Computed values

We ran r2SCAN+rVV10 on a surface O atom (bonded to Si; accepting an H bond from N, accepting an H bond from O; 0.5 Å below the adsorbate-free surface's top heavy atom) beside reacted Hf(NEtMe)4 (turned into C12H34HfN4 (with H2 from the slab, on O)) on α-cristobalite SiO₂(101) surface with 4.9 single silanol groups per nm² (surface concentration Γ = 0.61 nm⁻²) (remark: other products may be lower) and found that its d_O-Si is 1.58 Å, its d(H···A) of the H-bond accepted from O is 1.70 Å and its d(H···A) of the H-bond accepted from N is 1.64 Å.